Calculated properties

1. chalcopyrite LiGaTe$_{2}$: DFT-LDA (remark: doubtful: it includes the strain energy of another functional's geometry) energy of formation -0.59 eV per atom
2. TiTa$_{2}$Nb$_{2}$N$_{5}$ in C2/m, #12: DFT (PBEsol) energy of formation -1.31 eV per atom
3. NaY$_{2}$CuS$_{4}$ in Cmcm, #63: DFT (PBEsol) energy of formation -1.68 eV per atom
4. rutile VO$_{2}$ in P4$_{2}$/mnm, #136: r2SCAN meta-GGA (remark: doubtful: it includes the strain energy of another functional's geometry) energy of formation -2.62 eV per atom [experiment: formation enthalpy = -2.46 eV/atom (tetragonal)]
5. CeZrO$_{2}$S$_{2}$ in R3m, #160: DFT-LDA energy of formation -2.70 eV per atom
6. ordered Mg₀.₅Cd₀.₅Cl₂ in P2/c, monoclinic: DFT-LDA (remark: doubtful: it includes the strain energy of another functional's geometry) energy of formation -1.65 eV per atom
7. Sb$_{4}$SeTe$_{5}$ in C2/m, #12: DFT-LDA energy of formation -0.14 eV per atom
8. Zn$_{2}$PBr in P3m1, #156: PET-MAD-S 1.6+D3(BJ) (machine-learned potential) energy of formation -0.54 eV per atom
9. Sb$_{4}$S$_{3}$Te$_{2}$Se in Pm, #6: MACE-MPA-0+D3(BJ) (machine-learned potential) energy of formation -0.25 eV per atom
10. Hf$_{3}$ZrSn$_{4}$Te$_{16}$, 2D form: DFT-LDA energy of formation -0.35 eV per atom
11. wurtzite InN: MACE-MPA-0 (machine-learned potential) energy of formation 0.03 eV per atom [experiment: formation enthalpy = -21 kJ/mol (wurtzite, 298 K)]
12. BaGe$_{3}$ in P6$_{3}$/mmc, #194: DFT (PBEsol) energy of formation -0.43 eV per atom
13. Zn3STe2 in P3m1: MACE-MPA-0 (machine-learned potential) energy of formation -0.54 eV per atom
14. Ag$_{6}$AsPO$_{8}$ in P23, #195: DFT (PBEsol) energy of formation -0.82 eV per atom
15. MgZn$_{5}$O$_{6}$ in Cm, #8: DFT (PBE) energy of formation -1.62 eV per atom
16. SrZrAl$_{2}$Ge$_{2}$ in Imm2, #44: DFT (PBE) energy of formation -0.33 eV per atom